DFT results

When the gas-phase reaction ZrCl(NH2)3 → Zr(NH2)3 + Cl is calculated with CCSD(T)//PBE0-D3(BJ) (remark: not checked against measurements), the bond dissociation enthalpy at 298 K is 503.1 kJ mol⁻¹.
When the gas-phase reaction Ti(tBu)Cl3 → TiCl3 + tBu is calculated with ωB97M(2)//PBE0-D3(BJ), the bond dissociation enthalpy at 298 K is 202.7 kJ mol⁻¹.
We ran PBE0-D3(BJ) on the gas-phase reaction TeMe2 → TeMe + Me (remark: spin-orbit coupling is treated only roughly) and found that its bond dissociation enthalpy at 298 K is 217.6 kJ mol⁻¹ and its reaction entropy ΔSr (298 K, 1 bar) is 144 J/(mol K).
We ran ωB97M(2)//PBE0-D3(BJ) on the gas-phase reaction Sn(acac)2 → Sn(acac) + acac (acac: acetylacetonato) (remark: not checked against measurements) and found that its bond dissociation enthalpy at 298 K is 357.2 kJ mol⁻¹.